amorphous InGaZnO<sub>4</sub> cooled from the melt at 270 K/ps, O atom (bonded to 1 In, 1 Ga and 2 Zn; 3.63 Å from the defect) at an O vacancy holding two H (charge +2; as one H on metal and a hydroxyl; the missing O was bonded to 2 In and 1 Ga; nearest metals Ga at 1.8 Å, In at 2.4 Å, Zn at 2.9 Å, In at 3.0 Å and In at 3.7 Å) / LAK on r2SCAN geometries (remark: such values missed their lab check; a learned potential made the glass) / oxygen-17 quadrupolar coupling C_Q: -2.82 MHz